Formula & Symmetry & Case & Functional & Remark & Result \\
\hline
LiZnCl₃ & C2/m & - & vdW-DF-cx & - & theoretical Eg^dir 4.277 eV \\
Ca₂Mg₃Ir (10-10) surface & P6₃/mmc & 5.1 Å thick & PET-OMat-S (machine-learned potential) & - & surface energy 0.59 J m-2 \\
LaAl₃Ge₂ & P6₃/mmc & neutral v_Ge center, 48-atom supercell, referenced to the pure elements & rev-vdW-DF2 & doubtful: it includes the strain energy of another functional's geometry & defect formation enthalpy ΔHf 0.74 eV \\
Fe₅GaAl₄ (110) surface & P4/mmm & 8.1 Å thick & r2SCAN & doubtful: the reference from which the result counts may be unsound & surface energy 1.08 J m-2 \\
Zr₅CN₄ (010) surface & Immm & 4.6 Å thick & HSE06 & - & electron work function 2.23 eV \\
Ta₅AlSi₂ & Fmmm & Pb_Al center, 1 out of 4 & rMS-RPBEl & doubtful: it includes the strain energy of another functional's geometry & energy of substitution 1.93 eV \\
GeP & - & As_P center in a sheet, 1 out of 18 & HSEsol & - & theoretical max. energy gap near EF 1.912 eV; theoretical HOMO-LUMO energy gap ΔEHL 1.912 eV \\
BaSrRhO3 & C2/m & (100) surface, 19.6 Å film & HSE06 & doubtful: it includes the strain energy of another functional's geometry & surface energy 0.55 J m-2 \\
V₂In (110) surface & I4/mmm & 4.5 Å thick & PBEsol & - & electron work function 4.58 eV \\
Sc₃Pt₂Al (100) surface & Immm & 3.5 Å thick & r2SCAN & - & N(E) within ~0.2 eV of EF 0.852 states/eV per atom \\
YRhPdZn & F-43m & - & SevenNet-l3i5 (machine-learned potential) & - & lowest optical phonon frequency at Γ (imaginary shown as negative) 87.24 cm^-1 \\
Y₈InSn₅ & I-4 & neutral v_Y center (site 2 of 2), calculated in a cell of 28 atoms & HSE06 & - & N(E) within ~0.4 eV of EF 0.472 states/eV per atom \\
Fe₂Ir (001) surface & C2/m & 17.5 Å thick & LDA & doubtful: it includes the strain energy of another functional's geometry & surface energy 3.17 J m-2 \\
RbHgBr₃ (001) surface & C2/m & 20.4 Å thick & N12-SX & - & theoretical Eg^dir 3.429 eV \\
HfAuN (100) surface & I4/mmm & 7.7 Å thick & PBEsol & - & electron work function 3.89 eV \\
SrB2C2 & I4/mcm & - & HISS & - & theoretical Eg^dir 1.891 eV; directionally averaged hole effective mass (harmonic mean) 0.511 m_0 \\
CaIrB (100) surface & C2/m & 3.5 Å thick & TASK & - & electron work function 3.46 eV \\
RbK₂Br₃ & P1 & - & PET-OMAD-S+D3(BJ) (machine-learned potential) & - & Voigt–Reuss–Hill shear modulus 7.08 GPa; Hill Young's modulus EH 18.62 GPa; ΔE_mix vs. R3m RbBr and R3m KBr 4.048 meV atom⁻¹; Poisson's ratio (Hill) 0.315; longitudinal wave velocity of the polycrystalline aggregate 2.851 km s⁻¹; polycrystalline shear wave velocity 1.481 km s⁻¹ \\
ScHfGe4 & Amm2 & (010) surface, 7.6 Å film & r²SCAN+SOC & doubtful: it includes the strain energy of another functional's geometry & surface energy 1.63 J m-2 \\
La₂OS₂ (010) surface & Cmc2₁ & 22.9 Å thick & HSE06 & - & ionization potential 5.26 eV \\
LaNiGe₃ (100) surface & I4mm & 6.6 Å thick & r2SCAN & - & N(E) within ~0.2 eV of EF 0.492 states/eV per atom \\
Ag₄In₅ & - & (100)-oriented film, ca. 10 Å thick, outermost indium exchanged for tin & r2SCAN & - & electron work function 4.16 eV \\
RuNi₂Cu (11-20) surface & R3m & 3.8 Å thick & GAM & doubtful & magnetization M 0.75 μ_B/atom \\
Y₃PtZn₂ (11-20) surface & P-3m1 & 9.8 Å thick & r2SCAN & - & theoretical band gap 0.00 eV \\
IrMoO₅ & Amm2 & Ta_Ir center, 1 out of 4 & HSE06 & doubtful: the cells may differ in a second way, such as a distortion that only some of them made, so their differences needn't come from the stated change & energy of substitution -8.34 eV \\
Pd₂GeSi (100) surface & P2₁ & 14.8 Å thick & LDA & - & theoretical band gap 0.00 eV \\
Ti₃InN (100) surface & C2/m & 17.7 Å thick & HSE06 & - & theoretical band gap 0.00 eV \\
HPN₂ (100) surface & P2₁2₁2₁ & 9.3 Å thick & PBEsol & - & surface energy 2.01 J m-2 \\
Sc₂Ga₂AlN₅ & C2/m & - & PBEsol & - & theoretical max. energy gap near EF 1.480 eV; theoretical HOMO-LUMO energy gap ΔEHL 1.480 eV \\
Ca₂MnPd₉ & P4/mmm & neutral Hᵢ center, 24-atom supercell, referenced to the pure elements & TM & doubtful: it includes the strain energy of another functional's geometry & defect formation enthalpy ΔHf -0.57 eV \\
Sr₃Zn₁₁ & C2/m & - & HSE06 & - & N(E) within ~0.4 eV of EF 0.334 states/eV per atom \\
Sc5PtIn4 & P4/mmm & - & HSE06 & doubtful: it includes the strain energy of another functional's geometry & enthalpy of formation -0.69 eV per atom \\